* cubic elpasolite Cs2KCrF6: PBE largest atomic magnetic moment 2.39 μB, magnetic polarization J 0.18 T, energetic preference for ferromagnetism over the lowest-lying alternative ordering 0.0 meV per magnetic atom
* FeO(OH) (iron oxyhydroxide) (space group P212121): PBE largest atomic magnetic moment 3.21 μB, magnetic polarization J 0.00 T, energetic preference for ferromagnetism over the lowest-lying alternative ordering -610 meV per magnetic atom [observed: FeO(OH) (goethite, Pnma): ordered moment = 3.8 μB (for Fe), saturation magnetisation = 0.0025 T (weak parasitic ferromagnetism, approximate)]